When the Cd2SeTe (11-20) surface (space group P3m1) (film 8.8 angstroms in thickness) is calculated with DFT-PBEsol, the E_vac − E_VBM is 5.5 eV.
When the (11-20) surface of Al2CO (space group P-6m2) (8.6 Å film) is calculated with HSE06@PBE, the E_vac − E_VBM is 5.7 eV.
When the zinc-blende SiGe (110) surface (H-capped slab of thickness 7.9 Å) is calculated with DFT-PBE, the E_vac − E_VBM is 4.6 eV.
When the hafnium zirconate (100) surface (space group C2/m) (film 5.9 angstroms in thickness) is calculated with DFT-PBEsol (remark: doubtful: the cells may differ in a second way, such as a distortion that only some of them made, so their differences needn't come from the stated change), the E_vac − E_VBM is 6.6 eV.
We ran HSE06@PBE on a neutral vacancy on the sulfur sublattice in a sheet of Sn2SeS3 (36-atom simulation cell) (remark: doubtful) and found that its E_vac − E_VBM is 6.1 eV.
We ran DFT-r2SCAN on the (110) surface of thortveitite-type Mg2As2O7 (space group C2/m) (15.5 Å film) and found that its E_vac − E_VBM is 8.0 eV.
We ran DFT-PBE on the boron nitride (110) surface (space group F-43m) (film 7.7 angstroms in thickness) and found that its E_vac − E_VBM is 6.6 eV.
When a (001) film of germanium(IV) oxide (~9 Å thick, outermost O replaced by S) is calculated with DFT-r2SCAN, the E_vac − E_VBM is 7.2 eV.
We ran AM05 on the GaAl4P4As (11-20) surface (space group R3m) (film 7.8 angstroms in thickness) and found that its E_vac − E_VBM is 5.4 eV.
We ran DFT-PBEsol on the (11-20) surface of Zn4SSe2Te (space group P3m1) (10.2 Å film) and found that its E_vac − E_VBM is 5.4 eV.
When the 2H-carborundum (10-10) surface (space group P63mc) (H-capped slab of thickness 8.0 Å) is calculated with DFT-PBE, the E_vac − E_VBM is 5.0 eV.
When the AgCuCl2 (11-20) surface (space group P3m1) (film 3.9 angstroms in thickness) is calculated with DFT-PBE, the E_vac − E_VBM is 5.1 eV.
When a sheet of InGa2Se3 is calculated with LAK (remark: doubtful), the E_vac − E_VBM is 6.1 eV.
When a sheet of HfSSe (space group P63mc) (2 monolayers) is calculated with vdW-DF-cx (remark: doubtful), the E_vac − E_VBM is 6.3 eV.
When the CaSiGe (11-20) surface (space group R3m) (film 9.7 angstroms in thickness) is calculated with DFT-PBEsol, the E_vac − E_VBM is 3.3 eV.
We ran HSE06@PBE on the (0001) surface of lonsdaleite (C) (space group P63/mmc) (18.7 Å film, hydrogen-capped) and found that its E_vac − E_VBM is 3.6 eV.